Sc<sub>4</sub>NiPt<sub>3</sub>Sb<sub>4</sub> [#215] | r²SCAN50 (remark: doubtful: it includes the strain energy of another functional's geometry) | alloy formation enthalpy from the F-43m parent compounds ScPtSb and ScNiSb 14.02 meV per atom